Simulation summary

Compound  Symmetry  Case  Functional  Remark  Result
gas-phase reaction Si3H8 → SiH3SiH2 + SiH3  -  -  a collision-limit estimate on r²SCAN-D4//PBE0-D3(BJ) with Lindemann falloff  not checked against measurements  decadic logarithm of the maximum rate coefficient in s⁻¹ at 300 °C in 100 Pa of N$_2$ -7.8
a-InGaZnO$_4$ cooled at a rate of 3 × 10¹² K/s  -  In atom (with a share of the trapped electrons; neighbours O at 2.21, 2.25, 2.28, 2.28 and 2.35 Å; nearest metal Ga at 2.81 Å; 1.78 Å from the defect) at an O vacancy (charge 0; the missing O was bonded to 2 In and 1 Ga; nearest metals Ga at 1.6 Å, In at 1.8 Å, In at 2.4 Å, Ga at 3.3 Å and Zn at 3.4 Å)  r²SCAN  not checked against measurements; a learned potential made the glass; with the core hole its sign may differ  In 1s binding energy shift without final-state effects, relative to the In average in the defect-free film 0.29 eV; initial-state indium 1s core-electron binding energy minus that of the same atom without the defect 0.16 eV
bare Si0.5Ge0.5(100), with buckled dimers (p(2×2))  -  one impact of a neutral 25 eV Ar atom, incident along the normal, on a line that passes 0.68 Å from Ge 4.4 Å below the top and 1.25 Å from Si 5.8 Å below the top, slab at 0 K, depths below the host's highest atom, negative above it  r²SCAN molecular dynamics  one trajectory, not a mean  nearest-neighbor distance d$_{NN}$ of the projectile at 1.2 fs 3.80 angstrom; nearest-neighbor distance d$_{NN}$ of the projectile at 7.1 fs 3.30 angstrom; nearest-neighbor distance d$_{NN}$ of the projectile at 13 fs 2.86 angstrom; nearest-neighbor distance d$_{NN}$ of the projectile at 19 fs 2.52 angstrom; nearest-neighbor distance d$_{NN}$ of the projectile at 25.1 fs 2.35 angstrom; nearest-neighbor distance d$_{NN}$ of the projectile at 31.5 fs 2.41 angstrom
the aqueous oxidation of the Ge-Si bond of GeH2(OH)-SiH3 (a cluster model of SiGe) by H2O2  -  3 further explicit waters, etchant at 1 mol/L, multistep oxidation  PBE0-D3(BJ)/SMD//B3LYP-D4  this method missed its lab check; ωB97M-V's barriers for Ge and SiGe are far above those from measured etch rates  largest free energy barrier at 25 °C measured from the reactants or any preceding minimum 88.1 kJ mol⁻¹; log10 of the per-bond transition state theory rate in s⁻¹ at 25 °C in 1 M etchant -2.6
6-atom iridium cluster supported on β-Si$_3$N$_4$(10$\bar{1}$0) bearing 4.5 NH$_2$ and 4.5 NH per square nanometre  -  lowest-energy isomer identified, without surface reaction  PBEsol  the same calculation in r2SCAN+rVV10 missed its lab check; an atom lies within the surface; may include a change of the surface itself; rests on an intact structure that is metastable against reacting with the surface  island binding energy per atom with respect to well-separated adatoms (> 0 if bound) 2.15 eV; E$_{detach}$ (one atom to an isolated adatom) 3.29 eV
cubic Cu  Fm$\bar{3}$m, no. 225  substitutional-interstitial Mo-C pair (Mo on the Cu site), 108-site supercell, pair separation 4.09 Å, 1 common host neighbor, C coordinated by 6 Cu  r²SCAN  -  excess relaxation volume of the pair over the two separated defects combined 0.2 Å³; largest shift in position of any host atom 0.16 angstrom; net Bader charge of molybdenum 0.54 e; minimum Mo-Cu distance 2.54 angstrom; offset Δr(Mo) from the lattice site 0.04 angstrom; net Bader charge of carbon -0.94 e
junction formed by CsCl-type IrAl(110) on bcc W(110)  -  bottom-up layer order, 4:2 surface-cell ratio, up to 2.9% applied strain, close-packed rows parallel  PBEsol  the same calculation in r2SCAN missed its lab check; an idealized interface  work of adhesion between the lower W and the upper IrAl 5.22 J m⁻²
4H-SiC  P6$_3$mc, no. 186  Mn dopant on a Si site ($\mathrm{Mn_{Si}}$), substitutional site 2a, coordination number 4 with C ligands, mean bond length at the site 1.88 Å  HSE06  less sure for a partly filled d or f shell; the host's gap may be too narrow; this method missed its lab check  (1+/0) charge transition level above the VBM 1.05 eV; (1+/0) charge transition level below the CBM 2.09 eV; (0/1-) charge transition level above the VBM 1.50 eV; (0/1-) charge transition level below the CBM 1.64 eV; (1-/2-) charge transition level above the VBM 2.11 eV; (1-/2-) charge transition level below the CBM 1.03 eV
MoP (32$\bar{5}$2) twin boundary (WC type)  -  -  LAK + Landauer transport  the same calculation in r2SCAN missed its lab check on pure metals' clean boundaries  Sharvin-corrected specific resistance 3.34 fΩ m²; average electron reflection coefficient 67.4 %; conductance per area from the Landauer formula 0.2016 ×10¹⁵ S/m²
aqueous cleavage of the Si-O bond of Si(OSiH3)2(OH)-OSiH3 (a cluster model of SiO2) by water (helped by NH4⁺)  -  with 3 extra explicit water molecules and 1 M etchant, via an associative route  LC-ωPBE-D3(BJ)/SMD//B3LYP-D4  this method missed its lab check; the change with temperature is unreliable  log10 of the per-bond transition state theory rate in s⁻¹ at 80 °C in 1 M etchant -2.1
wurtzite AlN with Be on 4.17% of the cation sites and Hf on 4.17% of the cation sites  -  stress-free, one quasi-random Al44Be2Hf2N48 cell, single domain  LDA  not checked against measurements  piezoelectric tensor component e$_{33}$ 1.79 C/m²; piezoelectric tensor component e$_{31}$ -0.66 C/m²; piezoelectric tensor component e$_{15}$ -0.34 C/m²; piezoelectric modulus e$_{31}$,f of a laterally clamped film -1.29 C/m²
the gas-phase reaction CH3NHCH2CH2N(CH3)CH3 → CH3NHCH2CH2NCH3 + CH3  -  -  ωB97M-V//PBE0-D3(BJ)  not checked against measurements  ΔH_298K of reaction 314.3 kJ mol⁻¹
decomposition of chemisorbed or physisorbed Hf(NH$_2$)I$_2$ to surface-bound Hf(NH)I$_2$ and H on Hf/N-terminated HfN(100)  -  -  harmonic transition-state theory on rev-vdW-DF2  this method missed its lab check on barriers; the program warned about an electronic state; the barrier may be too low, as DFT didn't follow the whole path  lg(k$_{fwd}$/s⁻¹) at 200 °C 7.7; lg(k$_{fwd}$/s⁻¹) at 300 °C 8.6; lg(k$_{fwd}$/s⁻¹) at 400 °C 9.3; common logarithm of the rate constant of the back reaction in s⁻¹ per site, at 300 °C and unit coverages 4.2
a-In–Ga–Zn–O with cation ratio In:Ga:Zn = 3:1:1  -  O atom (bonded to 3 In and 1 Ga; 2.52 Å from the defect) at interstitial H (charge +1; as a hydroxyl; nearest metals In at 2.5 Å, Ga at 2.6 Å, In at 2.7 Å, In at 2.7 Å and In at 2.8 Å)  HSE06 on r²SCAN geometries  such values missed their lab check; a learned potential made the glass  ¹⁷O quadrupole coupling C_Q (eQV_zz/h) -3.16 MHz
(0001) face of ruthenium with 25% of its hcp hollows filled by oxygen in a 2×2 superstructure  -  O atom (bonded to H and C, and to Ru of the surface; donating an H bond to O) of intact adsorbed EtOH, adsorbate coverage of 0.99 per nm²  RPBE ΔSCF on r²SCAN+rVV10 geometries  not checked against measurements  core-level O 1s binding-energy shift (relative to O bonded to H and C in gaseous EtOH, after adding the adsorbate-free surface's work function) -0.64 eV
the gas-phase dissociation SbCl2(OEt) → SbCl(OEt) + Cl  -  -  PBE0-D3(BJ)//ωB97X-D3(BJ)  not checked against measurements  bond dissociation energy at 0 K 3.55 eV